DFT results

[HSE06 (relaxed in HSE06)] a-In-Ga-Zn-O (In:Ga:Zn = 2:1:2) containing an O_i defect, per-site values, averaged (remark: a learned potential made the glass; not checked against measurements; it may sooner change its charge at some sites; a lower hop is often missed): lowest single-hop barrier (charge -2, the spare oxide ion moves on) = 0.59 eV
[HSE06] oxygen vacancy (V_O) in amorphous indium gallium zinc oxide with In:Ga:Zn = 4:1:1, 4 In in the first coordination shell of the O site, averaged over 4 sites (remark: a learned potential made the glass; not checked against measurements): lowest single-hop vacancy migration barrier, charge +2 = 0.50 eV
[HSE06] an O vacancy holding one H in amorphous SnO2, mean over sites (remark: a learned potential made the glass; not checked against measurements; in r2SCAN it would probably ionise first at some sites): minimum barrier for a single hop converting M–H to hydroxyl, q = +1 = 0.85 eV, lowest single-jump barrier, M–H → M′–H, charge +1 = 1.58 eV
[HSE06] H_i in low-density a-InGaZnO4 (ρ = 5.53 g/cm³), mean value from 6 sites, O(hydroxyl) cation environment 1 × Ga + 2 × Zn (remark: a learned potential made the glass; not checked against measurements): lowest single-step proton hopping barrier between O atoms, charge state +1 = 0.53 eV
[HSE06] O-site F dopant in amorphous InGaZnO (In/Ga/Zn = 3/1/2), per-site values, averaged (remark: a learned potential made the glass; not checked against measurements; a lower hop is often missed; one hop doesn't show how mobile it is; the sites that gave a value needn't be typical): lowest single-hop migration barrier of F, charge +1 = 1.17 eV
[HSE06] interstitial fluorine in amorphous gallium zinc oxide (Ga:Zn = 1:1), per-site values, averaged (remark: a learned potential made the glass; not checked against measurements; a lower hop is often missed; one hop doesn't show how mobile it is): lowest single-hop migration barrier of F, charge -1 = 1.05 eV
[DD-PBE0] amorphous In-Ga-O (In:Ga = 1:1) containing one interstitial O2 molecule, average over sites adjacent to voids (remark: a learned potential made the glass; not checked against measurements; only 4 of 8 sites gave a value; it may sooner change its charge at most sites; a lower hop is often missed; one hop doesn't show how mobile it is; the sites that gave a value needn't be typical): lowest activation barrier ΔE‡ for single-step O2 migration (charge 0) = 2.63 eV
[HISS] interstitial hydrogen in amorphous indium titanium oxide (In:Ti = 5:1), per-site values, averaged (remark: a learned potential made the glass; not checked against measurements; only 6 of 18 sites gave a value): minimum barrier for a single hop converting M–H to hydroxyl, q = -1 = 1.17 eV
[HSE06] interstitial O in amorphous Ga-Zn oxide (Ga:Zn = 2:1), mean over 3 sites with 2 Ga + 2 Zn around the defect's anion (remark: a learned potential made the glass; not checked against measurements; a lower hop is often missed): lowest single-hop barrier (charge -2, the spare oxide ion moves on) = 1.10 eV
[HSE06] a-In-Ga-Zn-O (In:Ga:Zn = 2:3:1) containing an Cl_i defect, per-site values, averaged (remark: a learned potential made the glass; not checked against measurements; a lower hop is often missed; one hop doesn't show how mobile it is): lowest single-hop migration barrier of Cl, charge -1 = 1.11 eV
[HISS] interstitial molecular N2 in amorphous In-Ga-Zn-O with In:Ga:Zn of 5:1:3, average over sites adjacent to voids (remark: a learned potential made the glass; not checked against measurements; a lower hop is often missed; one hop doesn't show how mobile it is): lowest activation barrier ΔE‡ for single-step N2 migration (charge 0) = 1.42 eV
[HSE06] one F atom replacing one O atom in amorphous In-Ga oxide (In:Ga atomic ratio 2:1), mean over 5 sites with 2 In + 1 Ga around the defect's anion (remark: a learned potential made the glass; not checked against measurements; a lower hop is often missed; one hop doesn't show how mobile it is; the sites that gave a value needn't be typical): lowest single-hop migration barrier of F, charge +1 = 1.94 eV